Simulation summary

Within PBEsol ΔSCF on r²SCAN+rVV10 geometries, a surface F atom (bonded to 3 Y; 0.3 Å below the surface's top heavy atom; one of 15 alike) of Y2O3(111) (bixbyite, fluorinated, F coverage 9.3 nm⁻²) (remark: its lab check passed, but had no case like this; one of several forms of this termination) is found to have a F 1s CEBE (vs. vacuum, calibrated to one measured line) of 689.68 eV.
Within PBEsol on r²SCAN+rVV10 geometries, Y in place of Ga at the 180° domain wall on (10-10) in wurtzite GaN (the zigzag inversion boundary IDB*, charge 0, one defect per 99 Å² of wall, wall moving held flat) (remark: not checked against measurements) is found to have an energy barrier for the domain wall to step through the defect in the easier direction of 3.191 eV, a barrier to the wall stepping through the defect in the less favourable direction of 3.403 eV, an overall barrier to wall passage through the defect, lower-barrier direction of 3.450 eV, an overall energy barrier for the domain wall to pass the defect, harder direction of 3.469 eV and a total barrier to moving the same area of domain wall with no defect present of 3.305 eV.
Within r²SCAN-D4//ωB97X-D3(BJ), the electron-induced breakup of a free CH2CHO molecule into structurally rearranged CHCHO⁺, a neutral hydrogen atom and 2 outgoing electrons (parent molecule: vinoxy radical) (remark: not checked against measurements) is found to have a thermodynamic threshold energy at 0 K of 11.04 eV.
Within r²SCAN-D4//PBE0-D3(BJ), the gas-phase reaction Zr(OtBu)4 + H2S → Zr(OtBu)3(SH) + tBuOH (remark: not checked against measurements) is found to have an enthalpy change of the reaction at 298 K of 33.9 kJ/mol.
Within r²SCAN, P-4m2 Si3Ge doped with 1.5×10²¹ cm⁻³ Ga (4.17% of the Si sites) (ordered alloy, periodic array of neutral dopants, site beside 2 Si and 2 Ge, at the undoped r2SCAN lattice, site symmetry mm2, no spin-orbit coupling) (remark: not checked against measurements; another form is close in energy, and other methods may prefer it) is found to have an E_VBM − EF of the pure host at equal hole concentration with a homogeneous compensating background charge of 0.428 eV.
cubic zinc-blende AlN with 6.25% of the cations substituted by Zn and 2.08% by Mo (unstressed, disorder represented by a single Al44Zn3MoN48 quasirandom cell) was studied in r²SCAN+rVV10, where its V per cation equals 21.10 Å3.
Within LDA, wurtzite GaN with Sc on 50% of the cation sites (stress-free, one quasi-random Ga24Sc24N48 cell, single domain) (remark: not checked against measurements) is found to have an e33 of 3.07 C/m2, an e31 of -0.67 C/m2, an e15 of -0.21 C/m2 and an e31,eff of a substrate-clamped thin film of -3.70 C/m2.
A surface Ru atom (bonded to 6 Al and 4 Ru, and to C of the adsorbate; 0.1 Å above the adsorbate-free surface's top heavy atom) beside reacted SiMe3(OMe) (split into C3H9OSi (on Al and Ru) and CH3 (on Al and Ru)) on clean RuAl(110) slab (areal coverage of 1.00 per square nanometer) was studied in PBEsol ΔSCF on r²SCAN+rVV10 geometries (remark: its lab check passed, but had no case like this; other products may be lower), where its binding energy offset of the ruthenium 3d5/2 photoemission peak from the substrate's own peak equals 0.12 eV.
Within transition-state theory on optB88-vdW//r²SCAN+rVV10, trimethoxy(propyl)silane adsorbed on amorphous Si3N4, surface groups: 4.3 NH2/nm² + 4.3 NH/nm² (in-plane cell area 1.16 nm², pressure of the gas 10 Pa) (remark: not checked against measurements; one patch of a glass that a learned potential made; the slab has a lower form) is found to have a log10 of the equilibrium site occupancy (fraction of sites) by the intact molecule at 250 °C, neglecting reactions of -5.8.
Within harmonic transition-state theory on rev-vdW-DF2, dissociation of adsorbed CH3CH(CH3)NCHCH3 into CH3CH(CH3)NCCH3* and H* on Si-terminated CoSi2(111) (remark: this method missed its lab check on barriers; the barrier may be too low, as DFT didn't follow the whole path) is found to have a log10(kf/s⁻¹) at 200 °C of 9.2, a log10(kf/s⁻¹) at 300 °C of 10.0, a log10(kf/s⁻¹) at 400 °C of 10.5, a 300 °C reverse rate constant per site at unit coverages, log10(k/s⁻¹) of 4.7 and a log10 of the probability of reaction per surface impingement from the gas at 300 °C of 0.0.
Within HISS, an interstitial O2 molecule in amorphous InGaZnO4 of low density (5.24 g/cm³) (at a site beside a void where it rests at charge 0 as a triplet O2 molecule, with O bonded to no metal, and O bonded to no metal, Fermi level at the conduction band minimum, against O2 gas) (remark: a learned potential made the glass; not checked against measurements, and a related check on crystals missed; without dispersion; one site in one model; includes a lasting rearrangement of the glass) is found to have a defect formation energy E^f[X^q] for q = -1 of -0.92 eV and a defect formation energy E^f[X^q] for q = -2 of -1.38 eV.
wz-GaN with a cation-site Sc concentration of 16.7% ((0001) layer biaxially strained by -3%, one quasi-random Ga40Sc8N48 structure, one polar domain) was studied in LDA (remark: not checked against measurements), where its e33 equals 0.59 C/m2, its e31 equals -0.69 C/m2, its e15 equals -0.49 C/m2 and its e31,eff of a substrate-clamped thin film equals -0.89 C/m2.